Calculated properties

When monoclinic ordered GaP0.8As0.2 (Cm, monoclinic) is calculated with SCAN (remark: doubtful: it includes the strain energy of another functional's geometry), the energy of formation is -0.4 eV per atom.
When Sr2SnTiO6 (P4mm) is calculated with GGA-PBE, the energy of formation is -2.7 eV per atom.
We ran GGA-PBE on tetragonal KYHf2O6 (potassium yttrium hafnium oxide) (P4/mmm, tetragonal) (remark: doubtful: it includes the strain energy of another functional's geometry) and found that its energy of formation is -3.1 eV per atom.
We ran GGA-PBE on CsTlSnF6 (P3m1) and found that its energy of formation is -2.5 eV per atom.
We ran GGA-PBEsol on tetragonal MnFePt intermetallic (I4mm, tetragonal) (remark: doubtful: it includes the strain energy of another functional's geometry) and found that its energy of formation is 0.0 eV per atom.
When monoclinic ordered HfS1.5Te0.25Se0.25 (Pm, monoclinic) is calculated with r2SCAN+rVV10 (remark: doubtful: it includes the strain energy of another functional's geometry), the energy of formation is -1.7 eV per atom.
We ran MACE-MPA-0 (machine-learned potential) on monoclinic FePtNi2 intermetallic (P2/m, monoclinic) and found that its energy of formation is -0.1 eV per atom.
When tetragonal Y2Mn2O3S3 (P-4m2, tetragonal) is calculated with GGA-PBEsol, the energy of formation is -1.8 eV per atom.
When Ti2Al3C4 (P63/mmc) is calculated with revPBE (remark: doubtful: it includes the strain energy of another functional's geometry), the energy of formation is -0.4 eV per atom.
We ran r²SCAN on orthorhombic Ge2ZrSiO6 (Pmm2, orthorhombic) (remark: doubtful: it includes the strain energy of another functional's geometry) and found that its energy of formation is -2.2 eV per atom.
We ran r2SCAN+rVV10 on trigonal NbMoS3Se (P3m1, trigonal) (remark: doubtful: it includes the strain energy of another functional's geometry) and found that its energy of formation is -1.0 eV per atom.
We ran GGA-PBEsol on WMoO6 (P4/mmm) and found that its energy of formation is -2.1 eV per atom.